Simulation summary

Compound, System, Theory, Remark, "Domain-wall step barrier through the defect, easier direction [eV]", Barrier to the wall stepping through the defect in the less favourable direction [eV], Overall DW propagation barrier across the defect site (easier direction) [eV], Overall migration barrier of the domain wall past the defect in the harder direction [eV]
F substituting for O at the 180° domain wall on (21-30) in wurtzite ZnO, "IDB* model, kink interval 2½ cells, step mechanism: kink motion, charge: +1, wall area per defect: 89 Å²", PBEsol on r2SCAN+rVV10 geometries, "not checked against measurements; uncorrected for its images' field, which can attract the wall", 0.319, 0.321, 0.631, 0.675